DFT results

* amorphous InGaZnO₄ generated with a cooling rate of 270 K/ps, O atom (bonded to 1 Ga and 2 Zn; to 1 In, 1 Ga and 2 Zn without the defect; 2.52 Å from the defect) at an O vacancy (charge +2; the missing O was bonded to 1 Ga and 2 Zn; nearest metals Zn at 2.2 Å, Zn at 2.4 Å, Ga at 2.5 Å, Ga at 2.7 Å and Ga at 2.7 Å): LAK on r²SCAN geometries (remark: such values missed their lab check; a learned potential made the glass; includes a lasting rearrangement of the glass; the sign means little, as η is near 1) ¹⁷O quadrupolar coupling constant C_Q -4.01 MHz